Calculated properties

BaMgAgGa [R3m, #160], (11-20) face, 4.7 Å slab by PBEsol -> mean distance to the closest neighbouring atom 2.869 angstrom, slab thickness between the outermost nuclei 2.689 angstrom, shortest interatomic distance 2.716 angstrom
HfTiSnS6 [P3m1] by r2SCAN+D3(BJ) -> lattice parameter a 3.577 angstrom, c-axis length 17.51 angstrom